Simulation summary

According to GLLB-SC, monoclinic Cd₃ZnSSe₃ (space group Cm) ((001) biaxial strain, ε = +3%) has a directionally averaged hole effective mass (harmonic mean) of 0.344 m_e. At the SevenNet-0 (machine-learned potential) level, a 2D slab of MnFeSSe (uniaxially strained in-plane by +2.4%, normal to a shortest lattice vector) shows a strain-induced change in total energy of 1.645 meV per atom and a uniaxial stress as force per unit width (positive for tension) of 0.711 N/m. According to rev-vdW-DF2, monoclinic Ge₄SSe₃ (space group Pm) (-2.25% strain applied along the [010] axis) has a d_max from Ge to its first coordination shell of 2.614 Å and an average strain perpendicular to the loading direction of 1.059 %. According to PBEsol, Nb2CN (space group R-3m) (-0.5% biaxial strain in the (10-10) plane) has a calculated band-gap energy of 0.00 eV.